Simulation summary

formula	system	theory	remark	electronic contribution to the reaction energy [eV]	reaction free energy ΔG(T = 200 °C, p$_{i}$ = 1 bar for each gas) [eV]	reaction free energy ΔG(T = 300 °C, p$_{i}$ = 1 bar for each gas) [eV]	reaction free energy ΔG(T = 400 °C, p$_{i}$ = 1 bar for each gas) [eV]
reaction Ir(CH2CHCHCH2)Cp(g) + 5/8 CH3OH(g) → Ir(s) + 9/4 CH2CHCHCH2(g) + 5/8 CO(g)	-	rev-vdW-DF2	this method missed its lab check, putting depositions too far uphill	0.31	-0.97	-1.22	-1.46
reaction Ru(acac)3(g) + 2 AlH3(N(CH3)3)(g) → Ru(s) + 2 AlH2(acac)(g) + Hacac(g) + 2 N(CH3)3(g) + 1/2 H2(g)	Hacac: acetylacetone (enol), acac: acetylacetonate	rev-vdW-DF2	this method missed its lab check, putting depositions too far uphill	-3.26	-5.26	-5.65	-6.04
reaction MoF$_{5}$(g) + 5/2 CH$_{3}$CH(CH$_{3}$)OH(g) → Mo(s) + 5/2 CH$_{3}$C(CH$_{3}$)O(g) + 5 HF(g)	-	rev-vdW-DF2	this method missed its lab check, putting depositions too far uphill	2.46	-0.53	-1.09	-1.66
reaction 2 Ru(C6H6)(chd)(g) + 3 SiH4(g) → Ru2Si3(s) + 4 C6H6(g) + 8 H2(g)	chd: 1,3-cyclohexadiene	optB88-vdW//rev-vdW-DF2	this method missed its lab check, putting depositions too far uphill	-5.46	-10.05	-10.87	-11.71
gas-to-solid reaction forming one MoSi$_{2}$(s) from MoBr$_{4}$(g) and 2 Si$_{2}$H$_{6}$(g), with 2 SiBr$_{2}$(g) and 6 H$_{2}$(g) as by-products	-	RPBE//rev-vdW-DF2	this method missed its lab check, putting depositions too far uphill	-0.86	-3.71	-4.24	-4.77
heterogeneous reaction RhH(PF$_{3}$)$_{4}$(gas) + 2 O$_{2}$(gas) → Rh(solid) + 4 POF$_{3}$(gas) + 1/2 H$_{2}$(gas)	-	RPBE//rev-vdW-DF2	this method missed its lab check, putting depositions too far uphill	-8.74	-9.50	-9.65	-9.79
reaction TaCp(CO)4(g) + 2 SiH3CH3(g) → TaSi2(s) + 7/3 CH3CCH(g) + 4 CO(g) + 23/6 H2(g)	-	r²SCAN+rVV10//rev-vdW-DF2	this method missed its lab check, putting depositions too far uphill	7.53	2.25	1.28	0.31
reaction 3 Rh(CH2CHCH2)3(g) + 4 SiH4(g) → Rh3Si4(s) + 9 CH3CHCH2(g) + 7/2 H2(g)	-	RPBE//rev-vdW-DF2	this method missed its lab check, putting depositions too far uphill	-11.98	-15.96	-16.87	-17.77
reaction Ni(dmap)2(g) + Si2H6(g) → NiSi2(s) + CH3N(CH3)CH2C(CH3)O(g) + CH3CHCH2(g) + CH3NCH2(g) + 3 H2(g) + H2O(g)	dmap: 1-dimethylamino-2-propoxide	RPBE//rev-vdW-DF2	this method missed its lab check, putting depositions too far uphill	-0.93	-5.08	-5.85	-6.63
reaction 2 WOF4(g) + 3 SiCl4(g) + 6 H2(g) → W(s) + WO2F2(g) + 3 SiF2(g) + 12 HCl(g)	-	RPBE//rev-vdW-DF2	this method missed its lab check, putting depositions too far uphill	8.72	4.39	3.51	2.65
reaction 1.321 TaSi2(s) + TaCl5(g) → 0.4643 Ta5Si3(s) + 5/4 SiCl4(g)	-	RPBE//rev-vdW-DF2	this method missed its lab check, putting depositions too far uphill	-0.15	-0.22	-0.24	-0.25
reaction Ti(C6H6)2(g) + 1/2 [AlI3]2(g) + 3/2 H2(g) → TiAl(s) + 2 C6H6(g) + 3 HI(g)	-	r²SCAN+rVV10//rev-vdW-DF2	this method missed its lab check, putting depositions too far uphill	2.72	1.25	0.97	0.69
reaction Ti(C6H6)2(g) + 3 AlH3(N(CH3)3)(g) → Al3Ti(s) + C6H6(g) + 3 N(CH3)3(g) + 9/4 C2H4(g) + 3/2 CH4(g)	-	rev-vdW-DF2	this method missed its lab check, putting depositions too far uphill	-2.50	-4.55	-5.08	-5.59
reaction Ru(C2H5)Cp(CO)2(g) → Ru(s) + 11/2 C(s) + CO2(g) + 5/2 CH4(g)	-	r²SCAN+rVV10//rev-vdW-DF2	this method missed its lab check, putting depositions too far uphill	-3.84	-5.20	-5.46	-5.70
reaction Pt(CH3)3Cp(g) + 1/3 Si3H8(g) → PtSi(s) + CpH(g) + 3/2 C2H4(g) + 7/3 H2(g)	-	optB88-vdW//rev-vdW-DF2	this method missed its lab check, putting depositions too far uphill	-1.28	-3.57	-3.98	-4.38
reaction 31/2 [NiCl2]2(g) + 55/4 SiH4(g) → Ni31Si12(s) + 7/4 SiCl4(g) + 55 HCl(g)	-	rev-vdW-DF2	this method missed its lab check, putting depositions too far uphill	-56.26	-67.78	-70.07	-72.41
the reaction 1/2 [ScBr3]2(g) + 3 [AlI3]2(g) + 6 H2(g) → Al3Sc(s) + 3 AlBrI2(g) + 12 HI(g)	-	r²SCAN+rVV10//rev-vdW-DF2	this method missed its lab check, putting depositions too far uphill	15.33	10.76	9.92	9.09
reaction 5 Nb(CH3O)5(g) + 3 SiHCl3(g) → Nb5Si3(s) + 25 CO(g) + 69/2 H2(g) + 9 HCl(g)	-	optB88-vdW//rev-vdW-DF2	this method missed its lab check, putting depositions too far uphill	57.85	10.79	2.93	-4.98
the reaction NbCp(CO)4(g) + Si2Cl6(g) + 23/6 H2(g) → NbSi2(s) + 5/3 CH3CCH(g) + 4 CO(g) + 6 HCl(g)	-	rev-vdW-DF2	this method missed its lab check, putting depositions too far uphill	8.85	4.26	3.34	2.44